Calculated properties

tetragonal Al1 Cr1 Cu1 [P4/nmm, #129] by DFT-r2SCAN -> calculated energy gap 0.00 eV
triclinic F6 Sb1 Te2 [P-1, #2] by G0W0 with spin-orbit coupling -> calculated energy gap 2.29 eV
BaAg2Te2 [Pnma], (210) surface by the study of adsorption in HSE06 (starting from r2SCAN's structures) -> CO adsorption energy (HSE06) -0.25 eV
Ga3Tc(NO2)4(NO3)16 [I-4], (110) surface by r2SCAN+rVV10 -> surface energy 0.20 J/m2
tetragonal In3 N2 Sc9 (100) surface [P4/mmm, #123] by r2SCAN+rVV10 -> surface energy 1.55 J/m2
orthorhombic S4 Sc6 Si1 [Cmcm, #63] by r2SCAN+rVV10 (remark: the magnetic order is undecided) -> net magnetization 0.00 μB/atom
Ca2GaTaO6 [P21/m] by DFT-r2SCAN -> mass density 6.14 g/cc, decomposition energy ΔE_d (compound minus competing phases) 26 meV per atom, atomisation energy per atom 6.22 eV per atom
D019 Co3Pt [P63/mmc] by DFT-r2SCAN -> maximum local magnetic moment 2.04 Bohr magnetons, saturation magnetization 1.47 T, abs(P(E_F)) 43 %, min(E_non-FM) − E_FM 98 meV per magnetic atom [experimental value: saturation magnetisation = 1.382 T (hexagonal)]
K3V5O14 [P31m] by DFT-r2SCAN -> bulk modulus 44 GPa
hexagonal Mg8 N6 Zn1 [P63/mcm, #193], lithium atom occupying a zinc lattice site (LiZn) by r2SCAN, against HSE06's band edges -> acceptor transition level relative to the valence band maximum 0.82 eV, deepest defect level measured from the nearest band edge 0.82 eV
zinc-blende CdSe [F-43m], no spin by DFT-r2SCAN -> enthalpy of formation -0.77 eV per atom [experimental value: CdSe (α, P63mc): formation enthalpy = -142 kJ/mol, or -0.7359 eV/atom (298.15 K, third-law evaluation of vapour pressures, Knudsen torsion effusion)]
tetragonal In2 Se4 Te1 [I4/m, #87] by r2SCAN+rVV10 -> bulk modulus 25 GPa
hexagonal Ge3 Hf3 Ti2 [P63/mcm, #193] by DFT-PBEsol -> bulk modulus 146 GPa
tetragonal Al3 Fe4 Mn1 [P4/mmm, #123], neutral manganese vacancy defect (VMn) by DFT-r2SCAN -> change in total cell magnetization due to one vacancy -3.52 Bohr magnetons
monoclinic B1 Hf4 N2 (001) surface [C2/m, #12] by DFT-r2SCAN -> surface energy 2.02 J/m2
tetragonal Al16 Cd1 Pb7 Te32 [I422, #97] by HSEsol -> calculated energy gap 1.15 eV